{"formula": "ThIrSi3", "sg": "I4mm", "case": "193Ir Mössbauer spectrum", "xc": "r²SCAN", "iridium isomer shift referenced to metallic iridium [mm/s]": 0.56}
{"formula": "tetragonal AlGa4IrY", "sg": "P4/mmm", "case": "Mössbauer hyperfine parameters of 193Ir", "xc": "r²SCAN", "iridium isomer shift referenced to metallic iridium [mm/s]": -0.10}
{"formula": "tetragonal GaIr2Ni4Si", "sg": "P-4m2", "case": "Mössbauer hyperfine parameters of 193Ir", "xc": "r²SCAN", "iridium isomer shift referenced to metallic iridium [mm/s]": 0.12}
{"formula": "tetragonal IrNb2Ti", "sg": "P42/mmc", "case": "Mössbauer hyperfine parameters of 193Ir", "xc": "r²SCAN", "iridium isomer shift referenced to metallic iridium [mm/s]": 1.75}
{"formula": "Rb2KIrO6", "sg": "Fm-3m", "case": "193Ir Mössbauer spectrum", "xc": "r²SCAN", "iridium isomer shift referenced to metallic iridium [mm/s]": 3.43, "Ir quadrupole splitting [mm/s]": 0.00}
{"formula": "tetragonal BaIr2Mg2", "sg": "I4/mmm", "case": "Mössbauer hyperfine parameters of 193Ir", "xc": "r²SCAN", "iridium isomer shift referenced to metallic iridium [mm/s]": 1.98}
{"formula": "orthorhombic FeIrPtRh", "sg": "Pmmm", "case": "Mössbauer hyperfine parameters of 193Ir", "xc": "r²SCAN", "iridium isomer shift referenced to metallic iridium [mm/s]": 0.24}
{"formula": "CaIr4Ge2", "sg": "P42/mnm", "case": "193Ir Mössbauer spectrum", "xc": "r²SCAN", "iridium isomer shift referenced to metallic iridium [mm/s]": -0.40}
{"formula": "orthorhombic IrLaZn", "sg": "Pnma", "case": "Mössbauer hyperfine parameters of 193Ir", "xc": "r²SCAN", "iridium isomer shift referenced to metallic iridium [mm/s]": 1.66}
{"formula": "Ti2RuIr", "sg": "P4/mmm", "case": "193Ir Mössbauer spectrum", "xc": "r²SCAN", "iridium isomer shift referenced to metallic iridium [mm/s]": 1.55}
{"formula": "tetragonal Ge2Ir4Sc", "sg": "P42/mnm", "case": "Mössbauer hyperfine parameters of 193Ir", "xc": "r²SCAN", "iridium isomer shift referenced to metallic iridium [mm/s]": -0.45}
{"formula": "orthorhombic B2IrLaRu2", "sg": "Cmmm", "case": "Mössbauer hyperfine parameters of 193Ir", "xc": "r²SCAN", "iridium isomer shift referenced to metallic iridium [mm/s]": 0.15}
{"formula": "orthorhombic Ge8IrY4", "sg": "Pmm2", "case": "Mössbauer hyperfine parameters of 193Ir", "xc": "r²SCAN", "iridium isomer shift referenced to metallic iridium [mm/s]": 0.26}
{"formula": "Sr2GdIrO6", "sg": "P21/c", "case": "193Ir Mössbauer spectrum", "xc": "r²SCAN", "iridium isomer shift referenced to metallic iridium [mm/s]": -0.09}
{"formula": "hexagonal Ir2La3PtZn3", "sg": "P-62m", "case": "Mössbauer hyperfine parameters of 193Ir", "xc": "r²SCAN", "iridium isomer shift referenced to metallic iridium [mm/s]": 2.29}
{"formula": "monoclinic Ag3Cl6I2Ir", "sg": "C2/m", "case": "Mössbauer hyperfine parameters of 193Ir", "xc": "r²SCAN+rVV10", "iridium isomer shift referenced to metallic iridium [mm/s]": -1.38}